DFT results

We ran scalar-relativistic PBE0 on an isolated Y⁰–Re⁰ atom pair (lowest-energy electronic solution found, head-on encounter, energy as ECM) (remark: not checked against measurements; lacks spin-orbit coupling, which matters here) and found that its distance of closest approach at 1 eV is 1.822 Å, its distance of closest approach at 3 eV is 1.738 Å, its distance of closest approach at 10 eV is 1.587 Å, its distance of closest approach at 30 eV is 1.399 Å and its distance of closest approach at 100 eV is 1.163 Å.
We ran r2SCAN+rVV10 on a slab model of the monoclinic HfO2 (100) surface (P21/c, free-standing, 6 cation layers) (surface loading of 2 HCl for every 27 Å² of each face) (remark: not checked against measurements; sensitive to the arrangement of H; the k-mesh can miss a band edge) and found that its EA (bulk band edge, mean of both faces) is 4.06 eV.
When the CH3CN/Ni(111) adsorption system is calculated with rev-vdW-DF2 (remark: this method missed its lab check on binding energies), the harmonic free energy of adsorption at 10 Pa and 200 °C is -0.35 eV, the harmonic free energy of adsorption at 10 Pa and 300 °C is -0.10 eV and the harmonic free energy of adsorption at 10 Pa and 400 °C is 0.16 eV.
When a surface Rh atom (bonded to 2 H and 9 Rh; 0.2 Å above the adsorbate-free surface's top heavy atom) beside intact adsorbed H2 on uncovered (111) face of rhodium (coverage 1.01 × 10¹⁴ cm⁻²) is calculated with r2SCAN+rVV10 (remark: partly dissociated, with a bond stretched by over 18%; at best metastable, as a reacted form is lower), the d_Rh-H is 1.63 Å, the length of the shortest rhodium–rhodium bond is 2.70 Å and the largest bond length d(Rh–Rh) is 2.77 Å.
We ran harmonic transition-state theory on rev-vdW-DF2 on CH3C(CH3)NH* → CH3C(CH3)N* + H* on Mo(321) (remark: this method missed its lab check on barriers) and found that its log₁₀ of the forward rate constant kf (s⁻¹) at 200 °C is 6.1, its log₁₀ of the forward rate constant kf (s⁻¹) at 300 °C is 7.4, its log₁₀ of the forward rate constant kf (s⁻¹) at 400 °C is 8.2, its log10 of the reverse rate coefficient in s⁻¹ per surface site at 300 °C, for unit coverages of the reacting species is -0.2 and its log10 of the probability of reaction per surface impingement from the gas at 300 °C is 0.0.
When magnesium- and hafnium-codoped wurtzite GaN, with 12.5% and 12.5% of cation sites occupied, respectively (fully relaxed, single Ga36Mg6Hf6N48 SQS) is calculated with r2SCAN+rVV10 (remark: this method missed its lab check), the ε∞,⊥ is 5.53 and the ε∞,∥ is 5.77.
We ran RPBE on W (Im-3m) (tensile axis ∥ [100], all other σij = 0) and found that its true tensile stress at 15% strain is 27.6 GPa and its true tensile stress at 17.5% strain is 26.5 GPa.
We ran r2SCAN+rVV10 on wurtzite AlN with La on 8.33% of the cation sites ((0001) film at +2% biaxial strain, one quasi-random Al44La4N48 cell, single domain) (remark: this method missed its lab check) and found that its effective d33 of a film clamped by its substrate, along the film normal is 6.56 pm/V.
We ran HSE06 on r2SCAN geometries on a Ga atom (bonded to 4 O; 3.05 Å from the defect) at an O vacancy holding one H (charge +1; as H on metal; the missing O was bonded to 1 In, 1 Ga and 1 Zn; nearest metals Ga at 2.0 Å, In at 2.3 Å, Zn at 2.5 Å, Ga at 2.8 Å and Ga at 3.2 Å) in amorphous InGaZnO4 (remark: such values missed their lab check; a learned potential made the glass) and found that its ⁷¹Ga C_Q is 20.4 MHz.
When interstitial Hf in diamond cubic Si (Fd-3m) (charge +1, spin 3/2, about Td symmetry, nucleus: Si with 4 Si at 2.32 to 2.35 Å, 4.84 Å from the atom with the most spin, mean of 4 alike) is calculated with PBEsol on HSE06 geometries (remark: the isotropic part lacks core polarization), the Fermi-contact hyperfine coupling a for silicon-29 is -6.39 MHz and the anisotropic HF interaction constant b for ²⁹Si (defined by A∥ = a + 2b) is -0.36 MHz.
When the Ga_{Si} defect in Si2ON2 (Cmc21) is calculated with hybrid DFT (HSE06) (remark: a lower state may be missing; not checked against measurements), the FWHM at 300 K of the luminescence from electron capture by a centre of charge 0 is 0.77 eV.
When GeF4-adsorbed hydroxylated α-Al2O3 (0001) surface, 15.3 bridging OH groups/nm² (molecular adsorbate, areal density 0.73 nm⁻²) is calculated with rev-vdW-DF2//r2SCAN+rVV10 (remark: not checked against measurements), the binding energy to the surface (negative if bound) is -1.26 eV.
When the Cl_{i} defect in Al3Hf (I4/mmm) (tetragonal D0_22-ordered, space group I4/mmm (No. 139)) is calculated with LAK + defect scattering theory (remark: not checked against measurements; a host atom left its site as it relaxed), the direction-averaged residual resistivity per atomic percent in the dilute limit is 23.7 μΩ cm per at.%.
We ran transition-state theory with Eckart tunneling on CCSD(T)//ωB97X-D3(BJ) on the gas-phase abstraction pathway from WCl6 + H to WCl5 + HCl (remark: not checked against measurements; a lower saddle may exist; strong spin-orbit coupling is left out; its basis overbinds saddles with such heavy atoms, so the barrier is probably too low) and found that its log10 k at 100 °C (high-pressure limit, k in cm³ molecule⁻¹ s⁻¹) is -10.6, its log10 k at 200 °C (high-pressure limit, k in cm³ molecule⁻¹ s⁻¹) is -10.3, its log10 k at 300 °C (high-pressure limit, k in cm³ molecule⁻¹ s⁻¹) is -10.1 and its log10 k at 400 °C (high-pressure limit, k in cm³ molecule⁻¹ s⁻¹) is -10.0.
We ran RPBE on MoSi2 (I4/mmm) (C11b-type structure, tensile axis [101], uniaxial stress state) and found that its true tensile stress at 1% strain is 4.34 GPa, its true tensile stress at 2.5% strain is 10.3 GPa, its true tensile stress at 5% strain is 18.5 GPa, its true tensile stress at 7.5% strain is 24.6 GPa and its true tensile stress at 10% strain is 29.1 GPa.
We ran r2SCAN ΔSCF on B on Si's site next to Sn on Si's site in α-quartz SiO2 (P3221) (charge -1, atom: O with 1 B at 1.48 Å and 1 Sn at 1.89 Å, 1.5 Å from the defect) (remark: such values missed their lab check) and found that its O 1s BE shift vs. pristine crystal is -2.45 eV, its initial-state O 1s binding-energy shift with respect to the pristine crystal is -1.61 eV and its core-hole screening component of the oxygen 1s XPS chemical shift vs. the defect-free crystal is -0.84 eV.
When the H_{C} defect in diamond (C) (1×10²⁰ cm⁻³ defects in the +1 charge state, H displaced from the lattice site on relaxation, without phonon–carrier scattering) is calculated with HSE06 (partly with r2SCAN force constants) + T-matrix and Boltzmann transport (remark: the same calculation in r2SCAN missed its lab check on dopants that give free carriers; from a small supercell, whose images affect the defect strongly), the lattice thermal conductivity suppression (1 − κL/κL,0) at 300 K is 72 % and the increase in inverse thermal conductivity at 300 K is 0.98 m K/kW.
We ran rev-vdW-DF2 on the reaction SiF2I* → SiFI* + F* on Si-terminated Mo3Si(110) and found that its breaking Si-F bond distance at the TS is 2.40 Å, its abs(ν_imag) at the TS, rigid slab is 93 cm⁻¹, its Bader charge on the adsorbate in the transition state (net) is -0.82 e and its ZPE difference between transition state and initial state is -0.03 eV.
We ran r2SCAN+rVV10 on hydroxylated rutile SnO2(110), with 4.7 terminal OH and 4.7 bridging OH per nm², after replacing 9.3 OH per nm² by Cl (1.29 nm² cell) (remark: sensitive to the slab's thickness) and found that its mean Bader charge before modification of surface Sn bonded to 1 Cl of the added atoms is 2.60 e, its mean atoms-in-molecules (AIM) Bader charge after the modification for surface Sn having 1 added Cl in its coordination shell is 2.52 e, its avg. Sn-O back bond length, surface before modification, intact bonds, surface Sn with 1 added Cl is 2.078 Å and its dbb(Sn–O), mean over intact back bonds, after modification, surface Sn bonded to 1 added Cl is 2.086 Å.
When the gas-phase dissociation SiH2F(NsBu2)⁺ → SiHF(NsBu2)⁺ + H is calculated with ωB97M-V//ωB97X-D3(BJ) (remark: not checked against measurements), the 0 K dissociation energy is 2.08 eV.
We ran hybrid DFT (HSE06) on amorphous indium gallium oxide (1:5 In:Ga) with one O replaced by N (at the oxygen site with four gallium nearest neighbours at 1.89, 1.93, 2.06 and 2.28 Å prior to defect formation) (remark: a learned potential made the glass; not checked against measurements, and a related check on crystals missed; one site in one model; includes a lasting rearrangement of the glass) and found that its (-/+) level relative to the valence band maximum is 1.70 eV.
When interstitial H near the interface of amorphous Hf0.5Zr0.5O2 on amorphous SiO2 (4.5 Å into the amorphous Hf0.5Zr0.5O2 from interface 1, bonded to 1 O at charge +2, bonded to 1 Hf + 1 Zr at charge -2, Fermi level at the VBM of amorphous Hf0.5Zr0.5O2, against H2 molecules) is calculated with DFT (r2SCAN) (remark: one site in one model; not checked against measurements), the defect formation energy in charge state +2 is -2.50 eV, the defect formation energy in charge state +1 is -2.82 eV and the defect formation energy in charge state -2 is 7.80 eV.
When the reaction Si-F + HF → Si-F + HF of one molecule with one Si-F bond in fluorosilicate glass (SiOF) with 7% F (modelled as Si36F8O68) (at one 1.58 Å bond picked for a low transition state, with the attacked Si bonded to F at 1.58, O at 1.60, O at 1.61 and O at 1.61 Å, and the leaving F to Si at 1.58 Å, the 1st of 2 such) is calculated with PBE0-D3(BJ) on r2SCAN+rVV10 geometries (remark: barely checked against measurements; the glass is a bond-switching model; probably about 0.2 eV too low, to judge by coupled cluster on molecules), the ΔE‡ (relative to the separated gas molecule and glass) is 1.17 eV and the activation barrier ΔE‡ referenced to the molecule's most stable precursor state at the bond is 1.50 eV.
We ran DFT (r2SCAN) on O vacancy in the vicinity of the a-In2O3/a-HfO2 interface (6.5 Å into the amorphous In2O3 from interface 1, total charge +2, reaction: H in the O vacancy + H on a nearby anion → the vacancy + H2) (remark: one path at one site in one model; the reactants have a lower arrangement; the products have a lower arrangement; not checked against measurements) and found that its energy difference between final and initial states, E_f − Ei is 0.41 eV.